DFT results

With HSE06, we obtain for Ga2TeSe2 in I41md a computed minimum direct band gap of 2.68 eV and a computed band gap in the presence of spin-orbit coupling of 2.42 eV.